DFT results

Within r²SCAN+rVV10, CsHgSb [#63] is found to have a volume of 43.6 Å³/atom.